Calculated properties

Compound, Symmetry, Functional, Result
KNO2, P21/c, r²SCAN, single-crystal elastic constant C11 19.9 GPa; single-crystal elastic constant C12 17.1 GPa; single-crystal elastic constant C13 11.1 GPa; single-crystal elastic constant C22 29.7 GPa; single-crystal elastic constant C23 12.8 GPa; single-crystal elastic constant C33 24.0 GPa
Al2Pd4Sr3, C2/m, r²SCAN, single-crystal elastic constant C44 29.2 GPa; single-crystal elastic constant C55 19.9 GPa; single-crystal elastic constant C66 21.7 GPa; single-crystal elastic constant C15 -2.8 GPa; single-crystal elastic constant C25 1.3 GPa; single-crystal elastic constant C35 2.2 GPa